Calculated properties

Q: What does RPBE//r2SCAN+rVV10 give for an inhibitor layer of hexamethyldisilazane (bound by SiMe3(NHSiMe3) → Si2C6H18N* + ½ H2) on clean (100) surface of TiN (simulation cell cross-section 1.78 nm²) (remark: r2SCAN+rVV10 missed its lab check on layers' densities and losses; its electronic state is in doubt)?
A: The saturation packing density, limited by available sites or by a loss of over 0.5 eV in energy gain relative to the first molecule is 1.7 molecules per nm².

Q: What does optB88-vdW//r2SCAN+rVV10 give for an inhibitor layer of butylsilane (bound by SiH3(nBu) → SiC4H11* + ½ H2) on bare W(110) (1.48 nm² cell) (remark: r2SCAN+rVV10 missed its lab check on layers' densities and losses; a denser layer of further products may form)?
A: The saturation packing density, limited by available sites or by a loss of over 2.0 eV in energy gain relative to the first molecule is 4.7 molecules per nm².

Task: estimate the ωB97M-V//r2SCAN+rVV10 result for an inhibitor layer of trimethoxy(propyl)silane (bound by Si(nPr)(OMe)3 + H* → SiC5H13O2* + CH4O) on amorphous TiO₂ film surface with an areal OH density of 4.1/nm² (simulation cell cross-section 1.46 nm²) (remark: r2SCAN+rVV10 missed its lab check on layers' densities and losses; one patch of a glass that a learned potential made; sensitive to the site).
Answer: saturation packing density, limited by available sites or by a loss of over 0.8 eV in energy gain relative to the first molecule 2.0 molecules per nm²

Q: What does optB88-vdW//r2SCAN+rVV10 give for an inhibitor layer of dichlorodimethylsilane (bound by SiMe2Cl2 + H* → SiC2H6Cl* + HCl) on amorphous Al₂O₃ film surface with an areal OH density of 7.2/nm² (simulation cell cross-section 1.11 nm²) (remark: r2SCAN+rVV10 missed its lab check on layers' densities and losses; one patch of a glass that a learned potential made; the slab has a lower form)?
A: The saturation packing density, limited by available sites or by a loss of over 1.0 eV in energy gain relative to the first molecule is 3.6 molecules per nm².

Task: estimate the optB88-vdW//r2SCAN+rVV10 result for an inhibitor layer of acetylacetone (enol) (bound by Hacac → C5H7O2* + ½ H2) on clean Ru(0001) surface (simulation cell cross-section 1.57 nm²) (remark: r2SCAN+rVV10 missed its lab check on layers' densities and losses).
Answer: saturation packing density, limited by available sites or by a loss of over 1.9 eV in energy gain relative to the first molecule 3.2 molecules per nm²

Q: What does HSE06-D3(BJ)//r2SCAN+rVV10 give for an inhibitor layer of 1,2-ethanedithiol (bound by ethanedithiol + OH* → C2H5S2* + H2O) on amorphous HfO2 with 6.7 OH per nm² (1.19 nm² cell) (remark: r2SCAN+rVV10 missed its lab check on layers' densities and losses; one patch of a glass that a learned potential made; the full layer is unfavourable at 200 °C and 100 Pa)?
A: The saturation packing density, limited by available sites or by a loss of over 0.7 eV in energy gain relative to the first molecule is 3.3 molecules per nm².

Q: What does r2SCAN+rVV10 give for an inhibitor layer of HCOOH (bound by HCOOH + OH* → CHO2* + H2O) on amorphous SiO₂ film surface with an areal OH density of 4.1/nm² (simulation cell cross-section 1.45 nm²) (remark: this method missed its lab check on layers' densities and losses; one patch of a glass that a learned potential made; the full layer is unfavourable at 200 °C and 100 Pa; the slab has a lower form)?
A: The saturation packing density, limited by available sites or by a loss of over 0.6 eV in energy gain relative to the first molecule is 4.1 molecules per nm².

Q: What does RPBE//r2SCAN+rVV10 give for an inhibitor layer of butanethiol (bound by BuSH → C4H9S* + ½ H2) on clean Mo(110) surface (simulation cell cross-section 1.54 nm²) (remark: r2SCAN+rVV10 missed its lab check on layers' densities and losses)?
A: The saturation packing density, limited by available sites or by a loss of over 2.0 eV in energy gain relative to the first molecule is 5.9 molecules per nm².